Computed values

We ran HSE06-D3(BJ) on r²SCAN+rVV10 geometries on one Si atom on free-standing monolayer h-BN with a four-atom hole (one B and its three neighbours) (at the transition state for passing through) (remark: bonds of the sheet break open) and found that its computed zone-center energy gap in a periodic sheet of 68 atoms is 2.30 eV.